Task: estimate the r²SCAN result for Pb-doped GaAs (F-43m, 6.9×10²⁰ cm⁻³, 3.12% of Ga sites substituted) (periodic neutral impurities, r2SCAN lattice of the undoped host, spin-orbit coupling neglected) (remark: not checked against measurements; its carriers are neither clearly free nor bound).
Answer: magnetic moment per dopant 0.25 μB, magnetic moment on Pb 0.03 μB and magnetic moment on Pb's neighbors 0.09 μB

Task: estimate the HSE06 on r2SCAN geometries result for SiGe:Mg (F-43m, N_Mg = 7.3×10²⁰ cm⁻³, 3.12% of Ge sites) (atomically ordered alloy, neutral dopants on a regular lattice, r2SCAN cell of the dopant-free crystal, SOC off) (remark: not checked against measurements; unreliable, as the coarse k-mesh may polarize the carriers falsely; its carriers are neither clearly free nor bound).
Answer: magnetic moment per dopant 2 μB, magnetic moment on Mg 0.05 μB and magnetic moment on Mg's neighbors 0.39 μB

Task: estimate the r²SCAN result for Mg_B-doped cubic BN (F-43m) at 3.12% B-site occupancy (2.7×10^21 cm^-3) (neutral dopants on a regular lattice, r2SCAN cell of the dopant-free crystal, SOC off) (remark: not checked against measurements; its carriers are neither clearly free nor bound).
Answer: magnetic moment per dopant 0.93 μB, magnetic moment on Mg 0.03 μB and magnetic moment on Mg's neighbors 0.35 μB

Q: What does TASK on r2SCAN geometries give for a 3C-SiC crystal (F-43m) with 1.5×10²¹ magnesium atoms per cubic centimeter incorporated on 3.12% of its silicon sites (neutral dopants on a regular lattice, r2SCAN cell of the dopant-free crystal, SOC off) (remark: not checked against measurements; its carriers are neither clearly free nor bound)?
A: The magnetic moment per dopant is 2 μB, the magnetic moment on Mg is 0.05 μB and the magnetic moment on Mg's neighbors is 0.72 μB.

Task: estimate the LAK on r2SCAN geometries result for 4H-SiC:Bi (P63mc, 0.781% of Si sites, [Bi] = 3.8×10²⁰ cm⁻³) (dopants: neutral and periodic, site: quasi-cubic, neighbors: 4 C, lattice: undoped r2SCAN, site symmetry: 3m, SOC: off) (remark: not checked against measurements; another form is close in energy, and other methods may prefer it).
Answer: magnetic moment per dopant 0.93 μB, magnetic moment on Bi 0.15 μB and magnetic moment on Bi's neighbors 0.33 μB

Task: estimate the HSE06 on r2SCAN+rVV10 geometries result for 2H-MoS$_2$:Sb (P63/mmc, 6.25% S-site substitution, [Sb] = 2.3×10²¹ cm⁻³) (neutral dopants periodically arranged in the layered bulk, cell fixed to the undoped r2SCAN+rVV10 one, spin-orbit interaction omitted) (remark: not checked against measurements; unreliable, as the coarse k-mesh may polarize the carriers falsely; its carriers just fill a band of the ordered array, and might be free in a random alloy).
Answer: magnetic moment per dopant 0.86 μB, magnetic moment on Sb 0.18 μB and magnetic moment on Sb's neighbors 0.27 μB

Task: estimate the LAK on r2SCAN geometries result for α-Ga2O3 (R-3c) with Ce on 3.12% of the Ga sites (1.3×10²¹ cm⁻³) (periodic array of neutral dopants, at the undoped r2SCAN lattice, no spin-orbit coupling) (remark: not checked against measurements; dopant states pin the Fermi level, so the carrier count is an estimate).
Answer: magnetic moment per dopant 0.93 μB, magnetic moment on Ce 0.93 μB and magnetic moment on Ce's neighbors -0.04 μB

Task: estimate the LAK on r2SCAN+rVV10 geometries result for 2H-MoSe$_2$:Cl (P63/mmc, 6.25% Se-site substitution, [Cl] = 2.0×10²¹ cm⁻³) (bulk, neutral dopants in a periodic supercell, pristine r2SCAN+rVV10 lattice constants, 3m site symmetry, SOC neglected) (remark: not checked against measurements; another form is close in energy, and other methods may prefer it; its carriers are neither clearly free nor bound).
Answer: magnetic moment per dopant 0.99 μB, magnetic moment on Cl 0.04 μB and magnetic moment on Cl's neighbors 1.29 μB

Q: What does r²SCAN give for Mo_Ge-doped rutile-type GeO$_2$ (P42/mnm) at 6.25% Ge-site occupancy (2.2×10^21 cm^-3) (neutral dopants on a regular lattice, r2SCAN cell of the dopant-free crystal, SOC off) (remark: not checked against measurements)?
A: The magnetic moment per dopant is 2 μB, the magnetic moment on Mo is 1.65 μB and the magnetic moment on Mo's neighbors is 0.06 μB.

Task: estimate the TASK on r2SCAN+rVV10 geometries result for 2H-phase WSe$_2$ (P63/mmc) with 2.08% Cl-for-Se substitution (dopant concentration 6.7×10²⁰ cm⁻³) (neutral dopants periodically arranged in the layered bulk, cell fixed to the undoped r2SCAN+rVV10 one, spin-orbit interaction omitted) (remark: not checked against measurements).
Answer: magnetic moment per dopant 0.36 μB, magnetic moment on Cl 0.01 μB and magnetic moment on Cl's neighbors 0.27 μB

Q: What does r²SCAN give for P6_3mc GaN with a substitutional Ca_Ga concentration of 6.1×10²⁰ cm⁻³ (1.39% of Ga sites) (neutral dopants on a regular lattice, r2SCAN cell of the dopant-free crystal, SOC off) (remark: not checked against measurements; its carriers are neither clearly free nor bound)?
A: The magnetic moment per dopant is 0.75 μB, the magnetic moment on Ca is 0.02 μB and the magnetic moment on Ca's neighbors is 0.26 μB.

Q: What does r2SCAN on r2SCAN+rVV10 geometries give for 2H-phase WSe$_2$ (P63/mmc) with 2% Re-for-W substitution (dopant concentration 3.2×10²⁰ cm⁻³) (bulk layered crystal, periodic neutral dopants, undoped r2SCAN+rVV10 lattice, site symmetry mm2, no SOC) (remark: not checked against measurements; another form is close in energy, and other methods may prefer it)?
A: The magnetic moment per dopant is 0.99 μB, the magnetic moment on Re is 0.44 μB and the magnetic moment on Re's neighbors is 0.07 μB.